Calculated properties

a 6-layer stack of WS2 in AbA BcB CaC BcB AbA BcB stacking, sites lettered from the bottom, anions in capitals by optB86b-vdW (remark: not checked against measurements) → spacing between the facing atomic planes of layers 1 and 2 (from the bottom) 3.067 Å, spacing between the facing atomic planes of layers 2 and 3 (from the bottom) 3.065 Å, spacing between the facing atomic planes of layers 3 and 4 (from the bottom) 3.065 Å, spacing between the facing atomic planes of layers 4 and 5 (from the bottom) 3.066 Å, spacing between the facing atomic planes of layers 5 and 6 (from the bottom) 3.068 Å
5-layer stack of InSe in AbbA CaaC AbbA BccB CaaC stacking, sites lettered from the bottom, anions in capitals by LDA (remark: not checked against measurements) → spacing between the facing atomic planes of layers 1 and 2 (from the bottom) 2.871 Å, spacing between the facing atomic planes of layers 2 and 3 (from the bottom) 2.871 Å, spacing between the facing atomic planes of layers 3 and 4 (from the bottom) 2.870 Å, spacing between the facing atomic planes of layers 4 and 5 (from the bottom) 2.869 Å
AbA/BcB/CaC/AbA/CaC/BcB-stacked 6-layer MoS2, sites lettered from the bottom, anions in capitals by optB86b-vdW (remark: not checked against measurements) → spacing between the facing atomic planes of layers 1 and 2 (from the bottom) 3.037 Å, spacing between the facing atomic planes of layers 2 and 3 (from the bottom) 3.035 Å, spacing between the facing atomic planes of layers 3 and 4 (from the bottom) 3.036 Å, spacing between the facing atomic planes of layers 4 and 5 (from the bottom) 3.036 Å, spacing between the facing atomic planes of layers 5 and 6 (from the bottom) 3.037 Å